First-principles data

| Formula | Space group | Theory | Electronic density of states near the Fermi level (within about 0.4 eV) [states/eV per atom] |
|---|---|---|---|
| AlCo₂Zr₂ | Immm, orthorhombic | HSE06 hybrid DFT | 0.561 |